Simulation summary

r2SCAN+rVV10 predicts that the 99Ru Mössbauer spectrum of C8H15B9O2Ru (space group #4) has an isomer shift against Ru metal (Ru) of -0.11 mm/s, a quadrupole coupling (Ru) of -0.68 mm/s, a field gradient Vzz (Ru) of -8.75 ×10²¹ V/m² and a field gradient's asymmetry (Ru) of 0.68.

r2SCAN+rVV10 predicts that Ba2Cd2O2SeS (space group #156) has an electron mass (in the ab plane) of 0.22 m_e and an electron mass (along c) of 0.47 m_e.

r2SCAN+U gives MnAm2SbO7 (space group #74) an electrons per atom (filled shells, Mn 3d) of 4.9, a band centre from the Fermi level (filled shells, Mn 3d) of -3.83 eV, an electrons per atom (filled shells, Am 6d) of 1.1, a band centre from the Fermi level (filled shells, Am 6d) of -4.82 eV, an electrons per atom (filled shells, Am 5f) of 6.2 and a band centre from the Fermi level (filled shells, Am 5f) of -1.04 eV.

DFT-r2SCAN gives EuAu2GeSi (space group #107) a calculated band gap of 0.00 eV.

r2SCAN+rVV10 gives C10H21Br2N3 (space group #4) a mean Bader charge (C) of 0.29 e, a mean Bader charge (H) of 0.11 e, a mean Bader charge (N) of -1.26 e and a mean Bader charge (Br) of -0.76 e.

r2SCAN+rVV10 gives Cs2Ag2CdCl6 (space group #166) a volume of 30.1 Å³/atom.

DFT-r2SCAN predicts that Pd6Al (space group #166) has a plasma frequency of 4.23 eV, a rms Fermi velocity of 3.58 ×10⁵ m/s, a resistivity times mean free path of 12.0 ×10⁻¹⁶ Ω m², a lowest plasma frequency of 4.07 eV, a highest plasma frequency of 4.54 eV and a resistivity times mean free path along best axis of 10.7 ×10⁻¹⁶ Ω m².

DFT-r2SCAN predicts that Y5Ni2In4 (space group #55) (remark: metallic, and in good metals electrons carry most of the heat) has a bulk over shear modulus of 1.81, a longitudinal sound speed of 4.33 km/s, a transverse sound speed of 2.44 km/s, a mean sound speed of 2.72 km/s, a Debye temperature of 283 K and a minimum lattice thermal conductivity of 0.63 W/(m K).

DFT-r2SCAN gives Sc4InAlN2 (space group P-6m2) an electrons per atom (filled shells, Sc 3d) of 1.6, a band centre from the Fermi level (filled shells, Sc 3d) of -2.33 eV, an electrons per atom (filled shells, In 5s) of 1.2, a band centre from the Fermi level (filled shells, In 5s) of -5.23 eV, an electrons per atom (filled shells, In 5p) of 2.3 and a band centre from the Fermi level (filled shells, In 5p) of -2.33 eV.

DFT-r2SCAN gives Sc5Fe2Au (space group I4/mcm) a states at Fermi level with spin-orbit coupling of 0.67 per eV per atom.

DFT-r2SCAN predicts that Mg4Sb2O (space group I4/mmm) has a bulk modulus of 69 GPa.

DFT-r2SCAN predicts that PbCu2(TeO3)2Cl2 (space group #4) has an electron mass (along c) of 5.7 m_e, an electron mass (normal to the bc plane) of 10 m_e and an electron mass (along b) of 10 m_e.

DFT-r2SCAN gives Y2NS (space group #160) a magnetisation of 0.11 T and a spin polarisation at Fermi level of -2 %.

DFT-r2SCAN predicts that Am2O2S (space group #164) has a states at Fermi level with spin-orbit coupling of 0.88 per eV per atom.

r2SCAN + SOC predicts that MoO2ICl (space group #9) has a valence split off energy of 0.27 eV, a valence spin splitting of 32 meV and a conduction spin splitting of 63 meV.

DFT-r2SCAN gives Ti4MoNi (space group #123) a volume of 15.3 Å³/atom.

DFT-r2SCAN gives Sc6Rh2Ga (space group #71) a resistivity times mean free path along worst axis of 41.4 ×10⁻¹⁶ Ω m².

DFT-r2SCAN gives Na2CdRhF8 (space group #65) a field gradient Vzz (Na) of 0.50 ×10²¹ V/m², a field gradient's asymmetry (Na) of 0.90, a quadrupole coupling size (Na) of 1.27 MHz, a highest NQR line (Na) of 0.714 MHz, a field gradient Vzz (Cd) of -21.6 ×10²¹ V/m² and a field gradient's asymmetry (Cd) of 0.62.

DFT-r2SCAN gives AgZn6Ga8 (space group #148) a calculated band gap of 0.00 eV.

DFT-r2SCAN predicts that ZrSiSb2 (space group #6) has an elastic constant (C11) of 133 GPa, an elastic constant (C12) of 71.3 GPa, an elastic constant (C13) of 42.3 GPa, an elastic constant (C22) of 162 GPa, an elastic constant (C23) of 44.1 GPa and an elastic constant (C33) of 197 GPa.

DFT-r2SCAN gives LaScGe2 (space group #62) a field gradient Vzz (La) of 7.04 ×10²¹ V/m², a field gradient's asymmetry (La) of 0.02, a quadrupole coupling size (La) of 35.1 MHz, a highest NQR line (La) of 7.51 MHz, a field gradient Vzz (Sc) of 0.84 ×10²¹ V/m² and a field gradient's asymmetry (Sc) of 0.60.

r2SCAN+U predicts that CsCeBr4 (space group Cmcm) has an energy above hull of 55 meV/atom and a density of 3.67 g/cm³.

r2SCAN+U gives Rb2Cr2O(AsO4)2 (space group #62) an electrons per atom (filled shells, Rb 4p) of 6.0, a band centre from the valence band top (filled shells, Rb 4p) of -9.64 eV, an electrons per atom (filled shells, Cr 3d) of 4.1, a band centre from the valence band top (filled shells, Cr 3d) of -2.46 eV, an electrons per atom (filled shells, As 4s) of 0.5 and a band centre from the valence band top (filled shells, As 4s) of -9.63 eV.

r2SCAN+U+rVV10 shifted to the HSE06 gap predicts that K2Cu2MnBr6 (space group #12) has an onset of direct absorption at 1 per μm of 3.24 eV, a calculated onset above band gap of 0.21 eV, an onset of direct absorption at 10 per μm of 3.88 eV, a direct absorption at 589 nm of 0.00 per μm and an efficiency of an ideal solar cell 0.5 μm thick by direct absorption of 2.4 %.